Crystal, Symmetry, System, Method, Remark, Calculated E_g^dir [eV]
BaCa₃Ge₂ (110), Pmc2₁, 13.0 Å slab, HSE12+SOC, -, 0.744
I₅In₂Tl₃, C2/m, -, HISS, -, 2.411
SrMg2P2, P-3m1, "(11-20) surface, 8.6 Å film", hybrid DFT (HSE06), -, 2.243
FrCdP, P4/nmm, -, mBEEF, -, 0.893
Ga₂Ge₂O₇ (010), P2₁/c, 14.6 Å slab, vdW-DF3-opt1, -, 2.003
Hf₂S₆Ti, P3̄1m, "two-dimensional (2D) nanosheet, number of layers: 2", rev-vdW-DF2, -, 1.055
InS₃Si, P3̄1m, "two-dimensional (2D) nanosheet, number of layers: 3", HSE06+D3, -, 2.848
CsBi2F7, -, "(100) film, about 7 Å thick (on the ordered crystal's own axes)", DFT (PBEsol), -, 3.763
Cs₂NaO₄V (010), P2₁/m, 12.3 Å slab, hybrid DFT (HSE06), -, 4.979
orthorhombic beryllium silicon nitride (010), -, 5.7 Å slab, rSCAN, -, 4.613
AgPSe (100), Pnma, 18.4 Å slab, HISS+SOC, doubtful, 0.470
KGeF3, P21/m, "(100) surface, 13.5 Å film", hybrid DFT (HSE06), -, 4.861
PdSrTe (112̄0), P6̄m2, 4.6 Å slab, DFT (r2SCAN), -, 1.440
AsIn₅P₄ (100), I4̄, 18.7 Å slab, hybrid DFT (HSE06), -, 1.625
SSe₃Sn₂, P1̄, "two-dimensional (2D) nanosheet, layer number N = 1", HSE06+D3, -, 1.721
Al₄InP₅ (100), I4̄, 4.4 Å slab, hybrid DFT (HSE06), -, 1.508